Computed values

trigonal ScGaAl$_2$N$_4$ (No. 156) by WC => calculated VBM–CBM gap 2.7 eV
tetragonal LuTaO$_4$ (No. 115), at 15 GPa by DFT (PBEsol) => calculated VBM–CBM gap 1.9 eV
trigonal AuCuSn$_2$ (No. 156) by SCAN => calculated VBM–CBM gap 0.0 eV
HgZnSTe (P3m1), +1.5% biaxial strain in the (0001) plane, other dimensions held by hybrid DFT (HSE06) => calculated VBM–CBM gap 0.6 eV
monoclinic Cu$_2$Sc$_2$S$_3$Se (No. 5) by DFT (PBEsol) => calculated VBM–CBM gap 1.1 eV
Ge2Sn9C (P3m1) by LAK => calculated VBM–CBM gap 0.0 eV
orthorhombic Zr$_3$TiS$_8$ (No. 38) by HSEsol => calculated VBM–CBM gap 1.2 eV
monoclinic K$_3$TaNb$_2$O$_9$ (No. 8) by DFT (PBEsol) => calculated VBM–CBM gap 2.0 eV